First-principles data

## Mg3HfAu4 (P4/mmm), (110) slab, 6.9 Å film
DFT-PBEsol results
DOS near EF (about ±0.2 eV): 0.564 states/eV per atom

## LaZnAl (Pnma), (110) slab, 7.9 Å film
hybrid DFT (HSE06) results
DOS near EF (about ±0.2 eV): 0.518 states/eV per atom

## BaSr4Ca (P4/mmm), (110) slab, 10.0 Å film
r2SCAN+SOC results
remark: doubtful: the cells may differ in a second way, such as a distortion that only some of them made, so their differences needn't come from the stated change
DOS near EF (about ±0.2 eV): 1.437 states/eV per atom

## BaSr8Ca4, (100) slab, about 7 Å thick (on the ordered crystal's own axes)
DFT-PBEsol results
DOS near EF (about ±0.2 eV): 1.364 states/eV per atom

## Sc4ZrN4 (I4/m), (101) slab, 11.4 Å film
HISS results
DOS near EF (about ±0.2 eV): 0.256 states/eV per atom

## MgSc5Pt4 (P4/mmm), (110) slab, 9.4 Å film
HSE12s results
remark: doubtful
DOS near EF (about ±0.2 eV): 0.512 states/eV per atom

## NbSn3S8 (C2/m), 2D sheet, 2 layers
rVV10 results
remark: doubtful: the cells may differ in a second way, such as a distortion that only some of them made, so their differences needn't come from the stated change
DOS near EF (about ±0.2 eV): 0.191 states/eV per atom

## YAgCu (I4mm)
hybrid DFT (HSE06) results
DOS near EF (about ±0.2 eV): 0.326 states/eV per atom
Fermi velocity averaged over the Fermi surface: 6.988 10⁵ m/s